DFT results

formula	method	remark	thermochemical threshold at 0 K [eV]
Cr⁺ + F⁻ ion-pair channel in gas-phase electron–CrF collisions	ωB97M-V//ωB97X-D3(BJ)	not checked against measurements	8.40